Calculated properties

Crystal, Symmetry, Functional, Result
La2Pd4ZnP3, P-4m2, DFT (r2SCAN), per-atom electron population of the occupied La(5d) states 2.2; barycentre of the filled part of the La 5d band referenced to the Fermi energy -2.82 eV; per-atom electron population of the occupied La(4f) states 0.2; barycentre of the filled part of the La 4f band referenced to the Fermi energy -2.16 eV; per-atom electron population of the occupied Pd(4d) states 9.2; barycentre of the filled part of the Pd 4d band referenced to the Fermi energy -3.71 eV
rhombohedral CaCoO6Sr3, R-3c, r2SCAN+U, per-atom electron population of the occupied Co(3d) states 6.9; centre of gravity of the occupied Co 3d states with respect to the top of the valence band -3.33 eV; per-atom electron population of the occupied O(2p) states 5.2; centre of gravity of the occupied O 2p states with respect to the top of the valence band -1.67 eV
hexagonal C2SnTeTi4, P-6m2, DFT (r2SCAN), per-atom electron population of the occupied Ti(3d) states 2.9; barycentre of the filled part of the Ti 3d band referenced to the Fermi energy -2.61 eV; per-atom electron population of the occupied Sn(5s) states 1.5; barycentre of the filled part of the Sn 5s band referenced to the Fermi energy -7.65 eV; per-atom electron population of the occupied Sn(5p) states 2.9; barycentre of the filled part of the Sn 5p band referenced to the Fermi energy -3.27 eV
orthorhombic InSc6Si2, Immm, DFT (r2SCAN), per-atom electron population of the occupied Si(3p) states 3.3; barycentre of the filled part of the Si 3p band referenced to the Fermi energy -2.86 eV
rhombohedral Sc3Se8Y5, R-3m, DFT (r2SCAN), per-atom electron population of the occupied Y(4d) states 2.2; per-atom electron population of the occupied Sc(3d) states 2.0; barycentre of the filled part of the Sc 3d band referenced to the Fermi energy -3.03 eV; per-atom electron population of the occupied Se(4p) states 4.7; barycentre of the filled part of the Se 4p band referenced to the Fermi energy -5.31 eV
monoclinic AsGeTe3, P2_1/m, r2SCAN+rVV10, per-atom electron population of the occupied Ge(4s) states 1.7; barycentre of the filled part of the Ge 4s band referenced to the Fermi energy -7.85 eV; per-atom electron population of the occupied Ge(4p) states 2.3; barycentre of the filled part of the Ge 4p band referenced to the Fermi energy -4.26 eV; per-atom electron population of the occupied As(4s) states 1.9; barycentre of the filled part of the As 4s band referenced to the Fermi energy -10.80 eV
tetragonal CeLaO2Os2P2, P4mm, DFT (r2SCAN), per-atom electron population of the occupied Ce(4f) states 1.1; barycentre of the filled part of the Ce 4f band referenced to the Fermi energy -0.99 eV; per-atom electron population of the occupied Os(5d) states 7.2; barycentre of the filled part of the Os 5d band referenced to the Fermi energy -3.07 eV; per-atom electron population of the occupied P(3p) states 3.4; barycentre of the filled part of the P 3p band referenced to the Fermi energy -4.77 eV
monoclinic AsBiNi, P2_1/c, DFT (r2SCAN), per-atom electron population of the occupied Ni(3d) states 8.8; barycentre of the filled part of the Ni 3d band referenced to the Fermi energy -2.43 eV; per-atom electron population of the occupied Bi(6s) states 1.9; barycentre of the filled part of the Bi 6s band referenced to the Fermi energy -11.10 eV; per-atom electron population of the occupied Bi(6p) states 3.0; barycentre of the filled part of the Bi 6p band referenced to the Fermi energy -3.39 eV
Cu4As, I4/m, DFT (r2SCAN), per-atom electron population of the occupied Cu(3d) states 9.7; barycentre of the filled part of the Cu 3d band referenced to the Fermi energy -3.28 eV; per-atom electron population of the occupied As(4s) states 1.8; barycentre of the filled part of the As 4s band referenced to the Fermi energy -11.56 eV; per-atom electron population of the occupied As(4p) states 4.0; barycentre of the filled part of the As 4p band referenced to the Fermi energy -4.84 eV
Ca2Au7Al3, P2/m, DFT (r2SCAN), per-atom electron population of the occupied Au(5d) states 9.7; barycentre of the filled part of the Au 5d band referenced to the Fermi energy -5.06 eV; per-atom electron population of the occupied Al(3p) states 2.7; barycentre of the filled part of the Al 3p band referenced to the Fermi energy -3.70 eV
tetragonal MoTa2, I4/mmm, DFT (r2SCAN), per-atom electron population of the occupied Ta(5d) states 3.9; barycentre of the filled part of the Ta 5d band referenced to the Fermi energy -1.91 eV; per-atom electron population of the occupied Mo(4d) states 5.4; barycentre of the filled part of the Mo 4d band referenced to the Fermi energy -1.95 eV
monoclinic Ni3P2Y, C2/m, DFT (r2SCAN), per-atom electron population of the occupied Y(4d) states 2.3; barycentre of the filled part of the Y 4d band referenced to the Fermi energy -3.30 eV; per-atom electron population of the occupied Ni(3d) states 8.9; barycentre of the filled part of the Ni 3d band referenced to the Fermi energy -2.32 eV; per-atom electron population of the occupied P(3p) states 3.8; barycentre of the filled part of the P 3p band referenced to the Fermi energy -5.16 eV
orthorhombic AgLa4NSi, Cmcm, DFT (r2SCAN), per-atom electron population of the occupied Si(3p) states 3.1; barycentre of the filled part of the Si 3p band referenced to the Fermi energy -1.57 eV; per-atom electron population of the occupied N(2p) states 3.9; barycentre of the filled part of the N 2p band referenced to the Fermi energy -3.00 eV
monoclinic F9NiSn3, Cc, r2SCAN+U, per-atom electron population of the occupied F(2p) states 5.6; centre of gravity of the occupied F 2p states with respect to the top of the valence band -4.69 eV
monoclinic BiSr, C2/m, r2SCAN+rVV10, per-atom electron population of the occupied Bi(6s) states 1.8; barycentre of the filled part of the Bi 6s band referenced to the Fermi energy -10.54 eV; per-atom electron population of the occupied Bi(6p) states 4.3; barycentre of the filled part of the Bi 6p band referenced to the Fermi energy -1.95 eV
orthorhombic AsNbV, Pnma, DFT (r2SCAN), per-atom electron population of the occupied As(4p) states 3.6; barycentre of the filled part of the As 4p band referenced to the Fermi energy -5.24 eV
monoclinic Br5La2, P2_1/m, r2SCAN+rVV10, per-atom electron population of the occupied La(5d) states 1.8; per-atom electron population of the occupied La(4f) states 0.2; centre of gravity of the occupied La 4f states with respect to the top of the valence band -3.08 eV; per-atom electron population of the occupied Br(4p) states 5.3; centre of gravity of the occupied Br 4p states with respect to the top of the valence band -4.40 eV
monoclinic Bi4Ca3Pd7, C2/m, DFT (r2SCAN), per-atom electron population of the occupied Pd(4d) states 9.5; barycentre of the filled part of the Pd 4d band referenced to the Fermi energy -2.84 eV; per-atom electron population of the occupied Bi(6s) states 1.8; barycentre of the filled part of the Bi 6s band referenced to the Fermi energy -11.33 eV; per-atom electron population of the occupied Bi(6p) states 3.6; barycentre of the filled part of the Bi 6p band referenced to the Fermi energy -3.26 eV
rhombohedral CrF3·9H2O, R3, r2SCAN+U+rVV10, per-atom electron population of the occupied Cr(3d) states 4.0; centre of gravity of the occupied Cr 3d states with respect to the top of the valence band -1.88 eV; per-atom electron population of the occupied O(2p) states 5.0; centre of gravity of the occupied O 2p states with respect to the top of the valence band -4.05 eV; per-atom electron population of the occupied H(1s) states 0.4; centre of gravity of the occupied H 1s states with respect to the top of the valence band -7.04 eV
orthorhombic Ca2LaMg2, Cmcm, DFT (r2SCAN), per-atom electron population of the occupied La(5d) states 2.9; barycentre of the filled part of the La 5d band referenced to the Fermi energy -0.99 eV; per-atom electron population of the occupied La(4f) states 0.1; barycentre of the filled part of the La 4f band referenced to the Fermi energy -0.53 eV
rhombohedral KLaSe2, R-3m, r2SCAN+rVV10, per-atom electron population of the occupied K(3p) states 6.0; centre of gravity of the occupied K 3p states with respect to the top of the valence band -12.74 eV; per-atom electron population of the occupied La(5d) states 1.7; per-atom electron population of the occupied La(4f) states 0.2; centre of gravity of the occupied La 4f states with respect to the top of the valence band -0.58 eV; per-atom electron population of the occupied Se(4p) states 4.9
monoclinic C13H14O2, P2_1, r2SCAN+rVV10, per-atom electron population of the occupied C(2p) states 2.8; centre of gravity of the occupied C 2p states with respect to the top of the valence band -4.66 eV; per-atom electron population of the occupied H(1s) states 0.7; centre of gravity of the occupied H 1s states with respect to the top of the valence band -4.81 eV; per-atom electron population of the occupied O(2p) states 4.4; centre of gravity of the occupied O 2p states with respect to the top of the valence band -4.08 eV
tetragonal BaPt4Sn2, I4/mcm, DFT (r2SCAN), per-atom electron population of the occupied Ba(5p) states 6.0; barycentre of the filled part of the Ba 5p band referenced to the Fermi energy -13.50 eV; per-atom electron population of the occupied Pt(5d) states 9.2; barycentre of the filled part of the Pt 5d band referenced to the Fermi energy -3.09 eV; per-atom electron population of the occupied Sn(5s) states 1.5; barycentre of the filled part of the Sn 5s band referenced to the Fermi energy -8.10 eV
rhombohedral CeN2Zn, R-3m, DFT (r2SCAN), per-atom electron population of the occupied N(2p) states 4.1; centre of gravity of the occupied N 2p states with respect to the top of the valence band -1.67 eV